Relaxed structures from a DFT study of a Ga vacancy near the interface of SiO2 on the polar faces of GaN

They can include metastable forms and reference structures, such as a clean host or a free molecule. Learned potentials proposed many of the starting structures, and made any amorphous part.

A periodic cell (Ga78H6N75O73Si33, charge -1, net moment 2 μB), relaxed in r2SCAN:
265
Lattice="11.4786 0 0 -0.4415 11.4701 0 0.483 -0.349 25.1699" pbc="T T T"
N 2.29 8.889 0.429
N 8.451 7.247 0.503
N 4.588 11.151 0.594
N 9.372 4.222 0.687
N 6.241 4.924 0.731
N 3.213 5.776 0.711
N 0.106 6.519 0.711
N 5.404 8.054 0.678
N 1.884 0.501 0.846
N 1.002 3.511 0.837
N 10.705 9.606 0.818
N 7.714 10.391 0.827
N 10.307 1.228 0.895
N 7.19 1.962 0.881
N 4.103 2.763 0.954
Ga 4.064 9.387 1.218
Ga 8.008 5.474 1.261
Ga 1.868 7.104 1.264
Ga 10.245 7.779 1.252
Ga 7.189 8.588 1.327
Ga 1.022 10.129 1.327
Ga 6.751 0.151 1.382
Ga 3.717 0.922 1.351
Ga 8.969 2.472 1.429
Ga 2.755 4.037 1.429
Ga 11.112 4.779 1.36
Ga 4.991 6.246 1.368
Ga 0.555 1.748 1.493
Ga 5.875 3.227 1.51
Ga 9.446 10.929 1.486
N 8.058 5.54 3.242
N 1.889 7.097 3.24
N 10.241 7.822 3.233
N 4.085 9.361 3.211
N 6.743 0.164 3.336
N 3.681 0.933 3.326
N 11.14 4.769 3.313
N 4.984 6.304 3.305
N 7.18 8.579 3.272
N 1.018 10.111 3.283
N 0.577 1.727 3.407
N 8.947 2.483 3.375
N 5.868 3.236 3.418
N 2.761 4.022 3.357
N 9.411 10.891 3.403
Ga 3.208 5.82 3.934
Ga 0.11 6.572 3.9
Ga 8.499 7.306 3.941
Ga 5.405 8.101 3.937
Ga 2.353 8.86 3.949
Ga 10.729 9.583 3.947
Ga 1.908 0.427 3.953
Ga 10.281 1.215 4.016
Ga 7.187 1.945 4.004
Ga 4.087 2.728 3.991
Ga 0.995 3.522 3.995
Ga 9.369 4.285 3.963
Ga 6.316 5.041 3.969
Ga 7.628 10.357 3.969
Ga 4.539 11.113 3.977
N 1.894 0.438 5.895
N 7.179 1.967 5.933
N 4.091 2.751 5.932
N 1 3.514 5.925
N 9.371 4.288 5.91
N 6.314 5.047 5.906
N 3.224 5.818 5.869
N 0.118 6.573 5.863
N 8.502 7.317 5.891
N 5.418 8.104 5.902
N 2.363 8.871 5.907
N 10.731 9.601 5.893
N 7.627 10.367 5.904
N 4.544 11.12 5.936
N 10.285 1.212 5.954
Ga 3.656 0.949 6.53
Ga 8.943 2.496 6.543
Ga 2.765 4.052 6.538
Ga 11.146 4.789 6.524
Ga 4.992 6.33 6.536
Ga 1.895 7.079 6.501
Ga 1.012 10.132 6.536
Ga 9.393 10.871 6.542
Ga 6.762 0.175 6.558
Ga 0.59 1.718 6.556
Ga 5.871 3.269 6.559
Ga 8.055 5.557 6.596
Ga 10.258 7.833 6.551
Ga 7.178 8.59 6.616
Ga 4.128 9.34 6.697
N 4.952 6.1 8.449
N 1.897 7.074 8.429
N 6.781 0.205 8.499
N 3.635 1.016 8.465
N 0.608 1.722 8.513
N 8.94 2.5 8.47
N 5.876 3.277 8.508
N 2.742 4.083 8.471
N 11.146 4.773 8.464
N 10.275 7.837 8.512
N 7.285 8.622 8.499
N 0.966 10.173 8.487
N 9.403 10.898 8.481
N 8.055 5.544 8.562
N 4.015 9.451 8.641
Ga 10.271 1.222 9.038
Ga 0.148 6.556 9.049
Ga 7.192 1.985 9.149
Ga 4.07 2.808 9.056
Ga 1.004 3.529 9.121
Ga 9.393 4.259 9.142
Ga 2.25 8.855 9.079
Ga 10.715 9.639 9.133
Ga 4.548 11.244 9.057
Ga 1.933 0.438 9.166
Ga 3.202 5.851 9.195
Ga 8.455 7.345 9.183
Ga 7.636 10.348 9.163
Ga 6.314 5.033 9.279
N 10.294 1.23 10.942
N 4.034 2.795 10.94
Ga 4.212 9.282 10.9
N 0.184 6.554 10.96
N 2.366 8.809 11.011
N 4.578 11.179 11.022
N 7.172 1.973 11.103
N 0.979 3.499 11.098
N 9.394 4.218 11.065
N 3.244 5.814 11.109
N 10.832 9.605 11.137
N 7.758 10.397 11.112
N 8.529 7.313 11.2
N 1.982 0.437 11.253
N 6.265 4.989 11.291
Ga 10.344 7.797 11.431
Ga 0.554 1.68 11.491
N 5.522 8.059 11.53
Ga 6.797 0.158 11.698
Ga 3.814 1.05 11.701
Ga 8.96 2.442 11.73
Ga 5.763 3.136 11.731
Ga 11.145 4.816 11.661
Ga 9.538 10.941 11.71
Ga 2.758 4.036 11.772
Ga 8.089 5.476 11.794
Ga 1.916 7.065 11.811
Ga 7.32 8.677 11.94
Ga 1.155 10.058 11.876
Ga 4.922 6.254 12.022
O 4.894 2.04 13.193
O 10.753 0.022 13.309
H 2.716 3.958 13.294
H 1.746 6.973 13.316
O 6.623 -0.151 13.444
O 11.059 5.383 13.375
O 8.992 1.978 13.483
O 8.383 5.245 13.545
O 1.415 9.682 13.625
O 7.477 9.003 13.728
O 4.772 6.272 13.85
Si 9.768 0.836 14.331
Si 9.78 5.346 14.335
Si 7.006 10.382 14.454
Si 4.944 2.396 14.802
O 6.1 3.554 14.899
Si 2.331 9.444 14.914
O 3.171 8.057 14.96
O 3.429 10.648 14.958
O 8.314 11.211 14.984
Si 3.9 6.629 15.166
O 3.485 2.917 15.277
O 9.921 4.101 15.342
O 9.734 6.701 15.264
O 2.752 5.473 15.381
O 10.643 1.551 15.5
O 5.355 1.159 15.748
O 5.966 10.167 15.697
O 0.93 3.465 15.783
Si 2.458 3.983 15.943
O 7.437 5.713 16.034
Si 4.63 11.044 15.971
Si 10.869 3.046 16.083
Si 6.818 4.202 16.207
O 1.453 9.496 16.265
Si 8.604 6.816 16.407
O 4.78 6.717 16.572
O 8.216 8.39 16.628
O 7.864 3.138 16.824
O 10.444 9.852 16.892
O 5.635 4.369 17.31
O 2.694 4.01 17.523
Si 0.453 9.566 17.498
Si 8.964 9.553 17.49
O 4.13 10.773 17.487
O 10.355 3.067 17.645
O 8.008 10.841 17.733
Si 5.286 5.855 17.871
O 9.159 6.355 17.866
Si 8.797 3.048 18.154
O 0.496 8.163 18.336
O 0.905 10.782 18.497
O 6.63 6.343 18.691
Si 2.747 4.804 18.908
O 4.086 5.726 18.95
Si 4.783 -0.214 19.014
Si 7.923 0.183 19.049
O 8.489 1.689 18.959
O 9.313 9.075 19.01
O 1.457 5.764 19.102
Si 8.166 5.881 19.062
O 6.333 0.177 19.178
O 8.377 4.271 19.15
O 3.933 1.149 19.265
Si 0.986 7.237 19.573
Si 1.129 -0.2 20.035
O 2.797 3.616 19.985
O 3.911 10.033 20.009
O 1.616 1.316 20.337
Si 3.072 2.063 20.298
O 2.274 7.94 20.253
Si 9.389 10.011 20.338
O 8.052 10.911 20.383
O 10.602 11.081 20.377
O 8.62 6.557 20.456
O 11.252 7.02 20.651
Si 2.79 9.313 20.937
O 1.527 10.32 21.035
Si 9.795 7.294 21.291
O 9.555 8.887 21.47
O 3.943 2.184 21.653
O 5.338 0.045 22.327
O 3.212 8.928 22.464
Si 4.828 1.488 22.792
O 9.664 6.733 22.834
O 5.73 8.982 23.389
O 6.047 2.258 23.544
O 4.905 4.483 23.504
O 11.068 4.597 23.531
O 1.087 7.684 23.519
O 9.775 2.248 23.604
O 8.356 4.422 23.615
O 2.32 5.086 23.55
O 6.976 6.59 23.649
O 1.121 1.223 23.726
O 7.785 -0.223 23.785
O 4.283 6.931 23.79
Si 2.264 8.73 23.785
O 8.333 8.665 23.799
Ga 5.599 10.72 23.774
O 9.912 10.682 23.805
O 3.699 1.062 23.946
Ga 0.747 5.926 23.923
Si 8.53 7.081 23.935
O 1.638 10.237 23.864
Si 9.786 3.788 24.035
Ga 6.596 4.025 23.954
Ga 10.856 0.92 24.095
Si 3.771 5.411 24.086
Si 5.736 7.586 24.079
Si 8.446 10.197 24.227
Si 2.31 0.312 24.259
H 7.648 1.577 25.025
H 1.491 3.111 24.983
H 11.138 9.375 24.971
H 4.657 2.434 25.109

A periodic cell (Ga78H6N75O73Si33, charge +3), relaxed in HSE06:
265
Lattice="11.4786 0 0 -0.4415 11.4701 0 0.483 -0.349 25.1699" pbc="T T T"
N 2.275 8.859 0.413
N 8.443 7.208 0.503
N 4.573 11.129 0.577
N 9.369 4.184 0.692
N 3.199 5.742 0.712
N 0.093 6.484 0.691
N 5.392 8.013 0.694
N 1.865 0.467 0.835
N 0.983 3.474 0.833
N 6.226 4.886 0.75
N 10.691 9.568 0.808
N 10.296 1.202 0.893
N 7.182 1.939 0.883
N 4.086 2.729 0.942
N 7.705 10.359 0.855
Ga 4.036 9.371 1.141
Ga 8.001 5.429 1.201
Ga 1.848 7.079 1.204
Ga 10.242 7.742 1.204
Ga 6.732 0.128 1.325
Ga 3.692 0.891 1.302
Ga 11.105 4.748 1.33
Ga 4.971 6.199 1.331
Ga 7.19 8.555 1.27
Ga 1.006 10.101 1.28
Ga 8.961 2.437 1.411
Ga 2.734 3.992 1.386
Ga 0.544 1.709 1.471
Ga 5.853 3.179 1.485
Ga 9.451 10.904 1.45
N 8.051 5.489 3.225
N 1.853 7.067 3.213
N 10.235 7.789 3.221
N 4.032 9.358 3.16
N 6.717 0.144 3.311
N 3.644 0.909 3.306
N 2.731 3.969 3.338
N 11.124 4.733 3.311
N 4.949 6.256 3.34
N 7.174 8.55 3.286
N 0.987 10.085 3.258
N 0.558 1.686 3.407
N 8.926 2.443 3.384
N 5.837 3.187 3.418
N 9.409 10.862 3.393
Ga 5.344 8.109 3.742
Ga 3.119 5.763 3.838
Ga 8.514 7.24 3.84
Ga 1.886 0.385 3.935
Ga 9.364 4.236 3.938
Ga 6.327 4.967 3.876
Ga 0.089 6.531 3.869
Ga 2.304 8.834 3.887
Ga 10.722 9.553 3.915
Ga 7.626 10.381 3.86
Ga 4.507 11.108 3.912
Ga 10.272 1.182 3.995
Ga 7.167 1.909 3.982
Ga 4.05 2.682 3.969
Ga 0.968 3.474 3.968
N 3.157 5.76 5.848
N 5.356 8.098 5.791
N 1.872 0.382 5.905
N 7.143 1.932 5.94
N 4.052 2.711 5.943
N 0.971 3.468 5.916
N 9.338 4.253 5.916
N 6.288 5.007 5.903
N 0.087 6.529 5.871
N 8.482 7.263 5.876
N 2.307 8.83 5.853
N 10.712 9.558 5.888
N 7.611 10.358 5.886
N 4.519 11.113 5.879
N 10.259 1.165 5.961
Ga 4.934 6.287 5.987
Ga 7.152 8.565 6.042
Ga 6.706 0.142 6.529
Ga 3.624 0.899 6.544
Ga 0.575 1.67 6.538
Ga 8.915 2.449 6.517
Ga 5.82 3.22 6.531
Ga 2.719 3.985 6.532
Ga 11.126 4.734 6.507
Ga 1.864 7.063 6.467
Ga 10.247 7.805 6.511
Ga 9.399 10.825 6.517
Ga 8.028 5.506 6.57
Ga 4.04 9.36 6.566
Ga 0.987 10.087 6.564
N 1.912 7.05 8.408
N 6.735 0.135 8.499
N 3.628 0.935 8.5
N 0.596 1.661 8.503
N 8.897 2.434 8.459
N 5.817 3.268 8.504
N 2.703 4.016 8.489
N 11.13 4.718 8.466
N 10.207 7.803 8.489
N 4.03 9.393 8.457
N 0.965 10.082 8.546
N 9.407 10.788 8.48
N 7.996 5.504 8.569
N 6.82 8.418 8.718
N 5.843 7.921 8.921
Ga 10.284 1.173 9.014
Ga 0.13 6.529 9.002
Ga 7.139 1.932 9.14
Ga 4.022 2.724 9.102
Ga 9.412 4.157 9.138
Ga 2.357 8.824 9.131
Ga 4.495 11.099 9.123
Ga 1.901 0.38 9.225
Ga 0.938 3.422 9.203
Ga 2.878 5.705 9.311
Ga 10.735 9.545 9.256
Ga 7.72 10.636 9.288
Ga 8.713 7.068 9.385
Ga 6.494 4.738 9.471
N 10.223 1.152 10.885
N 0.227 6.516 10.864
N 3.987 2.75 10.979
N 7.116 1.945 11.079
N 9.355 4.201 11.064
N 3.261 5.758 11.115
N 2.388 8.788 11.063
N 7.735 10.354 11.135
N 4.528 11.125 11.093
N 0.892 3.416 11.211
N 8.531 7.255 11.246
N 1.922 0.397 11.273
N 6.239 4.922 11.336
N 10.794 9.472 11.28
N 5.504 8.033 11.549
Ga 4.18 9.273 11.459
Ga 11.113 4.84 11.632
Ga 6.755 0.144 11.736
Ga 3.742 1.01 11.742
Ga 0.422 1.544 11.736
Ga 8.924 2.392 11.674
Ga 5.702 3.068 11.831
Ga 2.716 3.968 11.839
Ga 1.912 7.036 11.803
Ga 10.393 7.595 11.781
Ga 9.551 10.891 11.753
Ga 8.052 5.429 11.88
Ga 1.136 10.022 11.93
Ga 7.236 8.611 12
Ga 4.936 6.306 12.082
O 10.631 6.059 13.067
O 10.968 0.366 13.188
O 4.893 2.027 13.233
H 1.683 6.871 13.303
O 8.982 2.038 13.432
H 2.698 3.981 13.362
O 6.695 -0.18 13.46
O 8.239 5.263 13.631
O 7.624 9.018 13.719
O 1.513 9.733 13.656
O 4.767 6.176 13.877
Si 9.847 0.983 14.291
Si 9.655 5.581 14.319
Si 7.14 10.387 14.456
O 8.524 11.202 14.796
Si 4.987 2.415 14.858
O 6.113 3.595 14.897
O 3.19 8.029 14.868
O 10.244 4.266 14.993
Si 2.417 9.45 14.958
O 3.578 10.591 14.982
Si 3.913 6.616 15.184
O 3.541 2.936 15.328
O 9.648 6.838 15.315
O 2.757 5.481 15.395
O 10.621 1.706 15.487
O 5.435 1.166 15.748
O 6.136 10.231 15.72
O 1.026 3.452 15.759
Si 10.939 3.21 16.005
Si 2.519 4.001 16
O 7.394 5.835 16.04
Si 4.756 11.048 16.004
Si 6.808 4.306 16.193
O 1.54 9.508 16.293
Si 8.531 6.937 16.481
O 4.773 6.762 16.58
O 7.945 3.304 16.733
O 8.198 8.51 16.691
O 10.511 9.84 16.861
O 5.642 4.433 17.308
O 10.371 3.349 17.52
Si 0.504 9.558 17.509
Si 9.042 9.634 17.52
O 4.259 10.789 17.511
O 2.699 4.063 17.572
O 8.136 10.958 17.709
Si 5.283 5.913 17.893
O 9.129 6.442 17.893
Si 8.839 3.193 18.092
O 0.538 8.139 18.305
O 0.92 10.766 18.521
O 6.621 6.41 18.703
O 8.59 1.804 18.849
Si 4.902 -0.19 19.043
Si 8.03 0.301 19.016
Si 2.773 4.848 18.964
O 4.092 5.793 18.966
O 9.403 9.178 19.034
O 8.37 4.346 19.136
Si 8.148 5.951 19.09
O 6.442 0.257 19.166
O 1.478 5.782 19.207
O 4.017 1.146 19.308
Si 1.006 7.277 19.595
Si 1.206 -0.155 20.043
O 2.904 3.648 20.011
O 4.049 10.028 20.014
O 1.649 1.385 20.261
Si 3.124 2.083 20.291
O 2.278 8.027 20.25
Si 9.452 10.094 20.374
O 8.169 11.065 20.362
O 8.608 6.616 20.479
O 10.715 11.087 20.493
O 11.25 7.116 20.658
Si 2.878 9.364 20.923
O 1.698 10.458 21.041
Si 9.789 7.362 21.291
O 9.5 8.943 21.498
O 3.924 2.182 21.693
O 5.37 0.057 22.303
O 3.238 8.94 22.468
Si 4.82 1.471 22.794
O 9.673 6.754 22.829
O 5.724 8.956 23.424
O 4.916 4.482 23.502
O 11.057 4.564 23.535
O 1.104 7.642 23.505
O 6.017 2.238 23.593
O 9.74 2.218 23.622
O 2.316 5.038 23.565
O 1.111 1.202 23.74
O 8.355 4.431 23.663
O 6.965 6.555 23.653
Si 2.26 8.706 23.744
Ga 5.598 10.701 23.73
O 7.78 -0.245 23.838
O 4.266 6.912 23.808
O 3.705 0.984 23.95
Ga 6.592 3.997 23.925
Ga 0.743 5.891 23.872
Si 8.522 7.04 23.915
O 8.296 8.626 23.852
O 1.596 10.194 23.873
O 9.904 10.643 23.854
Si 9.782 3.758 24.028
Ga 10.843 0.893 24.062
Si 3.765 5.385 24.067
Si 5.729 7.549 24.071
Si 2.295 0.271 24.235
Si 8.435 10.162 24.24
H 7.644 1.563 25.027
H 1.465 3.064 24.98
H 11.121 9.345 24.962
H 4.665 2.401 25.097

A periodic cell (Ga78H6N75O73Si33, charge +3), relaxed in HSE06:
265
Lattice="11.4786 0 0 -0.4415 11.4701 0 0.483 -0.349 25.1699" pbc="T T T"
N 2.288 8.861 0.428
N 8.456 7.21 0.499
N 4.589 11.129 0.595
N 9.377 4.189 0.703
N 3.208 5.744 0.724
N 0.102 6.489 0.707
N 5.403 8.014 0.697
N 0.992 3.475 0.846
N 6.239 4.888 0.757
N 10.699 9.57 0.828
N 7.719 10.365 0.85
N 1.877 0.467 0.851
N 10.305 1.199 0.906
N 7.193 1.936 0.895
N 4.096 2.731 0.954
Ga 8.011 5.44 1.215
Ga 1.857 7.079 1.215
Ga 10.245 7.744 1.224
Ga 4.053 9.369 1.15
Ga 6.752 0.123 1.345
Ga 3.705 0.892 1.31
Ga 11.113 4.751 1.34
Ga 4.983 6.201 1.337
Ga 7.207 8.559 1.266
Ga 1.015 10.101 1.29
Ga 8.972 2.44 1.418
Ga 2.744 3.994 1.399
Ga 0.552 1.709 1.482
Ga 5.865 3.181 1.491
Ga 9.453 10.904 1.472
N 8.06 5.506 3.239
N 1.863 7.065 3.232
N 10.235 7.791 3.243
N 4.057 9.35 3.187
N 6.74 0.137 3.335
N 3.659 0.907 3.323
N 11.135 4.736 3.321
N 4.961 6.257 3.341
N 7.194 8.555 3.251
N 1.002 10.082 3.277
N 0.567 1.684 3.418
N 8.94 2.451 3.39
N 5.848 3.185 3.422
N 2.742 3.97 3.353
N 9.41 10.86 3.415
Ga 5.4 8.101 3.745
Ga 3.139 5.764 3.849
Ga 1.896 0.387 3.943
Ga 9.369 4.248 3.942
Ga 6.336 4.969 3.88
Ga 0.089 6.535 3.88
Ga 8.499 7.267 3.885
Ga 2.319 8.829 3.879
Ga 10.728 9.554 3.929
Ga 7.631 10.346 3.913
Ga 4.529 11.112 3.904
Ga 10.276 1.183 4.006
Ga 7.184 1.913 3.985
Ga 4.064 2.684 3.977
Ga 0.975 3.475 3.977
N 5.407 8.084 5.77
N 1.886 0.382 5.917
N 7.157 1.946 5.937
N 0.976 3.468 5.926
N 9.345 4.269 5.916
N 6.294 5.003 5.897
N 3.173 5.757 5.864
N 0.094 6.54 5.883
N 8.47 7.285 5.901
N 2.337 8.825 5.891
N 10.733 9.565 5.902
N 7.615 10.344 5.916
N 4.54 11.105 5.915
N 10.265 1.172 5.971
N 4.062 2.699 5.955
Ga 4.952 6.283 6.019
Ga 7.156 8.568 6.36
Ga 4.099 9.326 6.39
Ga 6.747 0.168 6.546
Ga 8.928 2.468 6.525
Ga 5.833 3.223 6.54
Ga 2.725 3.976 6.538
Ga 11.129 4.739 6.512
Ga 1.868 7.042 6.475
Ga 10.239 7.812 6.529
Ga 9.406 10.831 6.535
Ga 3.632 0.896 6.553
Ga 0.578 1.67 6.552
Ga 8.028 5.518 6.576
Ga 1 10.091 6.567
N 1.919 7.035 8.416
N 6.782 0.234 8.498
N 3.664 0.86 8.512
N 0.602 1.637 8.515
N 8.921 2.489 8.46
N 5.809 3.28 8.506
N 2.698 3.982 8.493
N 11.133 4.731 8.465
N 10.137 7.822 8.495
N 4.53 9.23 8.546
N 1.06 10.05 8.55
N 9.398 10.788 8.491
N 7.952 5.545 8.557
N 5.512 8.335 8.604
N 6.791 8.67 8.59
Ga 10.254 1.167 9.017
Ga 0.056 6.548 9.003
Ga 4.036 2.705 9.104
Ga 9.39 4.235 9.138
Ga 7.185 1.983 9.153
Ga 0.917 3.413 9.21
Ga 2.343 8.738 9.183
Ga 10.732 9.547 9.233
Ga 7.625 10.445 9.207
Ga 4.632 11.183 9.171
Ga 1.916 0.376 9.253
Ga 2.867 5.667 9.322
Ga 8.389 7.292 9.262
Ga 6.455 4.78 9.449
N 10.223 1.185 10.884
N 0.235 6.544 10.855
N 3.988 2.753 10.976
N 7.122 1.976 11.089
N 9.351 4.236 11.058
N 3.25 5.762 11.123
N 2.428 8.809 11.069
N 7.735 10.366 11.114
N 4.549 11.136 11.107
N 0.886 3.43 11.215
N 8.487 7.299 11.185
N 10.801 9.495 11.25
N 1.933 0.41 11.283
N 6.225 4.943 11.322
Ga 11.107 4.865 11.626
N 5.496 8.051 11.579
Ga 4.202 9.303 11.566
Ga 6.81 0.165 11.734
Ga 0.416 1.555 11.743
Ga 8.932 2.432 11.672
Ga 10.343 7.611 11.698
Ga 9.532 10.911 11.706
Ga 3.756 1.028 11.771
Ga 5.707 3.091 11.826
Ga 2.711 3.97 11.841
Ga 8.045 5.484 11.835
Ga 1.907 7.036 11.809
Ga 1.12 10.04 11.925
Ga 7.237 8.635 11.997
Ga 4.94 6.319 12.086
O 10.61 6.092 13.038
O 10.969 0.369 13.172
O 4.879 2.034 13.23
H 1.687 6.912 13.311
O 8.982 2.046 13.424
H 2.7 3.97 13.364
O 6.685 -0.173 13.456
O 8.217 5.309 13.594
O 1.55 9.739 13.634
O 7.619 9.031 13.726
O 4.758 6.167 13.88
Si 9.851 0.991 14.276
Si 9.635 5.605 14.287
Si 7.14 10.401 14.454
O 8.523 11.22 14.792
Si 4.974 2.427 14.856
O 6.104 3.604 14.884
O 3.204 8.041 14.866
O 10.222 4.279 14.952
Si 2.428 9.459 14.955
O 3.584 10.604 14.981
Si 3.919 6.624 15.188
O 3.529 2.95 15.324
O 9.645 6.846 15.305
O 2.755 5.5 15.411
O 10.63 1.723 15.464
O 1.013 3.49 15.738
O 6.14 10.254 15.724
O 5.426 1.183 15.751
Si 10.925 3.234 15.974
Si 2.508 4.016 16
O 7.395 5.837 16.031
Si 4.76 11.063 16.008
Si 6.803 4.312 16.182
O 1.538 9.518 16.279
Si 8.532 6.941 16.472
O 4.78 6.776 16.581
O 7.932 3.302 16.722
O 8.198 8.513 16.69
O 10.515 9.842 16.86
O 5.636 4.439 17.296
O 10.361 3.371 17.491
Si 0.51 9.562 17.505
Si 9.045 9.635 17.517
O 4.258 10.8 17.513
O 2.684 4.056 17.574
O 8.142 10.961 17.705
Si 5.285 5.917 17.889
O 9.13 6.445 17.884
Si 8.835 3.199 18.075
O 0.551 8.142 18.299
O 0.929 10.769 18.518
O 6.622 6.412 18.7
O 8.599 1.809 18.836
Si 4.909 -0.184 19.046
Si 8.039 0.307 19.01
Si 2.772 4.845 18.964
O 4.091 5.791 18.959
O 9.407 9.18 19.032
O 8.367 4.348 19.124
Si 8.15 5.954 19.082
O 6.45 0.261 19.163
O 1.48 5.783 19.21
O 4.028 1.152 19.318
Si 1.013 7.282 19.593
Si 1.213 -0.155 20.042
O 2.91 3.651 20.016
O 4.056 10.033 20.017
O 2.286 8.028 20.249
O 1.656 1.384 20.264
Si 3.13 2.086 20.299
Si 9.457 10.098 20.37
O 8.178 11.074 20.357
O 8.615 6.617 20.471
O 10.722 11.087 20.488
O 11.255 7.127 20.655
Si 2.885 9.366 20.924
O 1.703 10.457 21.042
Si 9.792 7.366 21.285
O 9.5 8.947 21.494
O 3.925 2.183 21.706
O 5.374 0.059 22.314
O 3.243 8.94 22.47
Si 4.826 1.474 22.804
O 9.678 6.756 22.822
O 5.725 8.96 23.435
O 4.923 4.483 23.515
O 11.064 4.571 23.548
O 1.114 7.645 23.518
O 6.024 2.24 23.602
O 9.754 2.22 23.638
O 2.322 5.039 23.579
O 8.363 4.43 23.666
O 6.974 6.559 23.656
Ga 5.616 10.707 23.737
O 7.795 -0.241 23.832
O 1.123 1.204 23.757
O 4.272 6.914 23.815
Si 2.272 8.708 23.751
Ga 6.603 3.999 23.932
Ga 0.75 5.896 23.886
Si 8.532 7.044 23.914
O 8.304 8.63 23.85
O 1.611 10.195 23.887
O 9.921 10.643 23.854
O 3.716 0.987 23.966
Si 9.789 3.761 24.039
Ga 10.855 0.892 24.075
Si 3.772 5.387 24.078
Si 5.736 7.55 24.077
Si 2.307 0.272 24.25
Si 8.45 10.166 24.24
H 7.654 1.554 25.038
H 1.476 3.065 24.993
H 11.126 9.348 24.982
H 4.672 2.402 25.109
